First-principles data

Compound & Case & Functional & Remark & Energy difference ΔE with respect to C at the surface adsorption site [eV] \\
\hline
interstitial C in the subsurface of Al-terminated NiAl(100) & most stable subsurface site within 2.15 Å of the surface, 1.5 C per nm² & r²SCAN+rVV10 on rescaled rev-vdW-DF2 geometries & the same calculation in rev-vdW-DF2 missed its lab check on pure metals; a host atom moved far off its site; metastable, as a structure with a displaced host atom lies lower & 2.49 \\